crystal  system  method  remark  isotropic hyperfine constant a(²⁵Mg) [MHz]  anisotropic ²⁵Mg hyperfine coupling constant b (A∥ = a + 2b) [MHz]
rock-salt magnesium oxide  Ni at the Mg position (NiMg), charge +1, spin 1/2, about D4h symmetry, nucleus: Mg with 6 O at 2.07 to 2.31 Å, 4.25 Å from the atom with the most spin, mean of 4 alike  HSE06  the isotropic part lacks core polarization  -0.53  -0.06